First-principles data

zinc monoxide (ZnO), Zn-site Pd (PdZn), charge +2, spin 1, about C3v symmetry, nucleus: Pd with 5 O at 1.99 to 2.01 Å, part of the defect and with the most spin by HSE -> net unpaired spin inside the atomic Voronoi polyhedron 0.930 electrons, Ns↑ − Ns↓ in the atom's PAW sphere -0.006 electrons, p contribution to the site's PAW-sphere spin magnetisation 0.026 electrons, d-projected spin magnetization within the atom's PAW sphere 0.863 electrons, f component of the site's PAW-sphere spin magnetisation 0.001 electrons
amorphous HfO2 surface at a coverage of 6.7 F atoms per nm², surface F atom (bonded to Hf; accepting an H bond from N; 1.7 Å below the adsorbate-free surface's top heavy atom) beside intact adsorbed HNMe2, 0.84 nm⁻² coverage by PBEsol ΔSCF on r²SCAN+rVV10 geometries (remark: its lab check passed, but had no case like this; one small patch, and a learned potential made the glass; the surface is metastable, as it has a lower form; a bond of the surface opens) -> F 1s core ionization energy (relative to the vacuum level of the surface with no adsorbate, calibrated using one experimental peak) 690.43 eV
bare α-quartz SiO2(0001), closed by siloxane bridges, reaction SiH2(NEt2)2 → SiH2(NEt2)* + NEt2* (dissociative adsorption), 1.44 nm² cell by r²SCAN+rVV10 (remark: the saddle may be that of another motion) -> saddle-point distance R(Si···O) of the bond formed in the reaction 1.68 Å, saddle-point distance R(N···Si) of the bond formed in the reaction 1.73 Å, TS bond length of the scissile Si-N bond 3.81 Å, TS bond length of the scissile O-Si bond 2.76 Å
amorphous In-Ga oxide (In:Ga = 1:2), In atom (bonded to 6 O; to 7 O without the defect; 2.45 Å from the defect) at an O vacancy (charge +2; the missing O was bonded to 2 In and 2 Ga; nearest metals In at 2.0 Å, Ga at 2.3 Å, Ga at 2.4 Å, In at 2.5 Å and In at 3.5 Å) by HSE06 on r²SCAN geometries (remark: such values missed their lab check, which had only other elements; a learned potential made the glass) -> ¹¹⁵In C_Q -157 MHz
the reaction Mo((CH3)3CN)2(N(CH3)2)2* → Mo((CH3)3CN)2(CH3NCH2)(N(CH3)2)* + H* on Si-terminated tetragonal MoSi2(112) precovered with 4.8 H per nm², 1.65 nm² cell by optB88-vdW//rev-vdW-DF2 (remark: the same calculation in rev-vdW-DF2 missed its lab check on clean surfaces' barriers; the barrier may be far too high, as the path may not begin at the reactant's lowest pose; the surface itself rearranges; the layer rearranges into a higher form than its reference, and a lower one may exist) -> reaction barrier measured from the adsorbed reactant 1.08 eV, energy of the activated complex relative to the reactant in the gas phase -1.90 eV, transition-state destabilization relative to the clean surface, both energies referenced to the gas (positive = less stable) -0.03 eV
nickel monosilicide (NiSi) (Pnma), Al–C complex, with Al substituting for Si and C sitting off-center in the Ni vacancy,, MnP-type, 96-site supercell, r = 2.02 Å (lattice-site spacing 2.26 Å), sharing 1 host neighbour(s), C environment 3 Si, 1 Ni by r²SCAN (remark: not checked against measurements; may include binding to the vacancy beside C; the interaction reaches far, so further shells and periodic images may matter) -> binding energy (positive for attraction) 0.242 eV
diffusion of the B interstitial or interstitialcy along the Σ3 (111)[1-10] symmetric tilt grain boundary in diamond-cubic Si, net charge 0 e by HSE (remark: not checked against measurements; a filled level lies in the conduction band, so the defect's own charge may not be the cell's) -> change in defect formation energy on segregation from bulk Si (negative values favour segregation) -0.33 eV
hafnium zirconate (HfZrO4) (Pc), complex of Hf-site Ga and Hf-site La (GaHf–LaHf), polar orthorhombic phase, Hf and Zr in alternate (001) planes, charge -1, spin 1/2, about C1 symmetry, nucleus: O with 2 Hf at 2.07 to 2.12 Å and 1 Zr at 2.15 Å, 2.62 Å from the atom with the most spin by PBEsol on HSE06 geometries (remark: this charge is never the stable one) -> Fermi contact hyperfine coupling a_iso of ¹⁷O -5.88 MHz, anisotropic part b of the ¹⁷O hyperfine interaction (A∥ = a_iso + 2b) -10.4 MHz, ¹⁷O CQ 1.14 MHz, net unpaired spin inside the atomic Voronoi polyhedron 0.066 electrons
Ga3AlP4 (P-43m), interstitial N, an ordered alloy, with the pure elements as reservoirs by HSE (remark: a lower state may be missing; not checked against measurements) -> formation energy with the Fermi level at midgap 2.32 eV, most stable charge state with the Fermi level at midgap 0.00 e, energy of formation for net charge +2 with the electron chemical potential at the VBM 1.89 eV, energy of formation for net charge +1 with the electron chemical potential at the VBM 2.02 eV, energy of formation for net charge 0 with the electron chemical potential at the VBM 2.32 eV, energy of formation for net charge -1 with the electron chemical potential at the VBM 3.58 eV
elementary step CH3C(CH3)NCHCH* + * → CH3C(CH3)N* + C2H2* on Al-terminated Ni2Al3(10-11) by rev-vdW-DF2 (remark: this method missed its lab check) -> reaction barrier measured from the adsorbed reactant 0.93 eV
amorphous oxide of In and Ga in the atomic ratio 1:5, Ga atom (neighbours O at 1.82, 1.87, 1.88 and 1.89 Å; nearest metal Ga at 2.89 Å; 6.57 Å from the defect) at an O vacancy holding one H (charge 0; as H on metal; the missing O was bonded to 1 In and 2 Ga; nearest metals Ga at 1.8 Å, Ga at 2.2 Å, In at 2.2 Å, Ga at 2.9 Å and Ga at 3.3 Å) by LAK on r²SCAN geometries (remark: not checked against measurements; a learned potential made the glass; it may ionize in a larger cell; the isotropic part lacks core polarization; this form is never the stable one in HSE06) -> A_iso(⁶⁹Ga) 120 MHz, smallest-magnitude principal value of the ⁶⁹Ga hyperfine tensor 117 MHz, principal value of A(⁶⁹Ga) with the second-largest magnitude 117 MHz, ⁶⁹Ga hyperfine coupling Azz (largest-magnitude principal value) 126 MHz
reaction Al(N(CH3)2)2(Me-amd)* → Al(N(CH3)2)(Me-amd)* + N(CH3)2* on Al-terminated NiAl(100), Me-amd: N,N'-dimethylacetamidinate by RPBE//rev-vdW-DF2 (remark: this method puts whole depositions too far uphill) -> ΔE_rxn (species adsorbed separately) -0.12 eV